First-principles data

Calculations on a (10-10)-oriented CaCu2Ge surface in P6_3/mmc (7.1 Å thick film) with LDA yield an electron work function of 3.7 eV. With HISS, we obtain for the (100) surface of Nb8Ni in I4/mmm (19.1 Å film) a density of states within about 0.2 eV of the Fermi energy of 0.732 states/eV per atom. Calculations on Nb17FeS18 in R3m with GFN1-xTB (tight binding) (remark: doubtful: it relaxed to a cell whose proportions differ from the given one's by over 8%) yield a density of states within about 0.4 eV of the Fermi energy of 1.678 states/eV per atom. Calculations on ordered FePd6Zn0.5Hg0.5 in I4/mmm with r²SCAN yield a heat of formation of -0.2 eV per atom. With r²SCAN, we obtain for TiV2Ru in F-43m a length of lattice vector a of 6.046 Å, a density of 7.538 g cm⁻³, an average nearest-neighbor distance of 2.618 Å and a smallest interatomic separation of 2.618 Å. With HSE, we obtain for a neutral Mn_Ge center in Mn6Ge2P in P-62m (27-site supercell, all Δμ = 0 relative to the elemental phases) (remark: doubtful: it includes the strain energy of another functional's geometry) an E_f of 2.1 eV. Calculations on a neutral B interstitial in Zr2TaNbN4 in P3m1 (32-atom cell, from the pure elements) with r²SCAN-L (remark: doubtful: it includes the strain energy of another functional's geometry) yield an E_f of 4.1 eV. With MVS, we obtain for YPd2Ga in Pnma a density of states within about 0.4 eV of the Fermi energy of 0.498 states/eV per atom. With HISS+SOC, we obtain for a (110) film of HfIrSn (about 9 Å thick, with Pt for the outermost Ir) (remark: doubtful: this k-mesh is coarse for a metal) an electron work function of 4.5 eV. With r²SCAN, we obtain for a neutral Ni-on-Ge antisite in InNiGe in F-43m (24-atom cell) a density of states within about 0.4 eV of the Fermi energy of 0.480 states/eV per atom. Calculations on TiMnIrZn in F-43m with LDA (remark: doubtful: it includes the strain energy of another functional's geometry) yield a heat of formation of -0.3 eV per atom. With MS1, we obtain for ordered Ba2HgAs0.5P1.5 in Cm (remark: doubtful: it includes the strain energy of another functional's geometry) an alloy formation enthalpy from the Cmc21 parent compounds Ba2HgAs2 and Ba2HgP2 of 0.473 meV/atom.